First-principles data

r2SCAN+rVV10 predicts that the reaction CoCp(CO)2 → Co(C5H5)(CO)* + CO* (dissociative adsorption) on unpassivated Ta(110) surface (1.23 nm² supercell) (remark: a structure isn't fully relaxed) has a q_Bader of the reacting Co atom at the TS of 0.26 e and a q_Bader of the reacting C atom at the TS of -0.35 e.